DFT results

crystal & symmetry & case & method & average volume per atom [Å3/atom] \\
\hline
Au$_{2}$InSn & I$\bar{4}$m2 & - & LDA & 19.9 \\
Ca$_{3}$AlN$_{3}$ & P4/mmm & ε_[001] = -1%, uniaxial & PET-OMAD-S (machine-learned potential) & 15.7 \\
HfZrPtTe$_{6}$ & Cm & - & rVV10 & 30.4 \\
PdNiIn2 & Fm-3m & - & r2SCAN & 16.4 \\
ScZrIn & I4mm & - & PBEsol & 22.1 \\
BaCoSO & P2$_{1}$/m & - & HSE06 & 19.5 \\
GeSi$_{3}$ & P$\bar{4}$m2 & ε_[100] = +0.8%, uniaxial & GFN1-xTB (tight binding) & 22.6 \\
BaMgAg$_{2}$Au & Imm2 & - & optB88-vdW & 24.9 \\
SnPb$_{3}$SeTe$_{3}$ & R3m & - & GFN1-xTB (tight binding) & 27.8 \\
Ca₂CdWO₆ & R3 & - & PBEsol & 13.0 \\
Sn$_{3}$BiSbSe$_{6}$ & P312 & - & r2SCAN & 29.4 \\
Ag$_{2}$CdGeS$_{4}$ & I$\bar{4}$2m & ε_[100] = +1%, uniaxial & PBEsol+D3(BJ) & 22.0 \\
Pd$_{5}$Ag$_{3}$ & Cmmm & ε_[010] = +0.8%, uniaxial & EAM (force field) & 15.5 \\
Al5P2As3 & I-4m2 & - & HSE06 & 21.9 \\
Ga$_{7}$NP$_{6}$ & I$\bar{4}$m2 & - & HSE06 & 18.9 \\
LaSc$_{2}$N & R$\bar{3}$m & - & MS-PBEl & 21.0 \\